* PdLaSb2(100) surface in P4/nmm, 9.0 Å film: HISS+SOC (remark: doubtful: it includes the strain energy of another functional's geometry) surface energy 0.87 J/m²
* CuNi2Hf in I4/mmm, Zr at the Hf position (ZrHf), 1 in 8: r2SCAN meta-GGA lattice constant a 3.790 Å, lattice constant c 7.277 Å, mean distance from the doped site to its 12 nearest neighbours 2.654 Å, change in volume per atom 0.237 %
* Ru5Ta in C2/c, neutral Ta monovacancy (VTa), 36-atom cell, Ru-rich: WC (remark: doubtful: it includes the strain energy of another functional's geometry) formation energy 3.31 eV
* ordered In0.5Ga0.5P0.25As0.75 in Pm, N at the As position (NAs) (site 6 of 6), 1 in 12: DFT-LDA (remark: doubtful: it includes the strain energy of another functional's geometry) substitution energy 0.97 eV